{"compound": "RuO₂", "space_group": "P4₂/mnm, No. 136", "system": "point defect Nᵢ, N kicks out one O and occupies its site, N₂ partial pressure of 1 bar, neglecting compound formation", "method": "r2SCAN+rVV10 on rescaled r2SCAN geometries", "remark": "not checked against measurements; run without spin, though r2SCAN would give the crystal moments", "log10 of the solubility in N atoms per host atom (100 °C)": -55.5, "log10 of the solubility in N atoms per host atom (400 °C)": -32.6, "log10 of the solubility in N atoms per host atom (800 °C)": -21.9}